Computed values

GGA-PBEsol predicts that Te_S in ordered ZnS₀.₅Se₀.₅ [P-4m2] (1 in 8) (remark: doubtful: it includes the strain energy of another functional's geometry) has a substitution energy of 1.02 eV.

GGA-PBE predicts that the (110) surface plane of cubic potassium tetrahydridoborate [F-43m] (9.4 Å film) has a shortest interatomic distance of 1.227 Å.

vdW-DF-cx predicts that Ge4SnSiN8 [Pm] (remark: doubtful: it includes the strain energy of another functional's geometry) has a formation energy from the elements of -0.24 eV atom⁻¹.

GGA-PBE predicts that neutral v_Ga (site 1 of 2) in manganese gallium sulfide (MnGa₂S₄) [I-4] (35-atom cell, from the pure elements) has a formation energy of 3.75 eV.

r²SCAN predicts that Mg₂Y₄Ni₂CuAg [Amm2] (remark: doubtful: it includes the strain energy of another functional's geometry) has a formation energy from the elements of -0.32 eV atom⁻¹.

GGA-PBE gives CoNiSi4 [P4/mmm] a formation energy from the elements of -0.43 eV atom⁻¹.

PBEsol+D3(BJ) predicts that InAlGa₂O₆ [R3] (remark: doubtful: it includes the strain energy of another functional's geometry) has an enthalpy of mixing ΔH_mix from the R3 end members InAl₃O₆ and InGa₃O₆ of 5.907 meV/atom.

PET-OMat-S+D3(BJ) (machine-learned potential) predicts that a sheet of Ga2TeSe [P63mc] (1 layer) has a formation energy from the elements of -0.34 eV atom⁻¹.